PBEsol predicts that Sr2N (R-3m) (+0.8% uniaxial strain along [0001]) (remark: without LO-TO splitting) has an ω_max(Γ) of 359 cm⁻¹. PBEsol gives In6AlP3Sb4 (R3m) (at 1 GPa) (remark: without LO-TO splitting) an ω_max(Γ) of 322 cm⁻¹. PET-MAD-S 1.6 (machine-learned potential) predicts that orthorhombic Al6 Mo1 Ti1 (No. 65) (remark: without LO-TO splitting) has an ω_max(Γ) of 398 cm⁻¹. PET-OMat-S (machine-learned potential) gives orthorhombic ordered Ta₀.₂₅Nb₀.₇₅C (No. 65) (remark: without LO-TO splitting) an ω_max(Γ) of 642 cm⁻¹.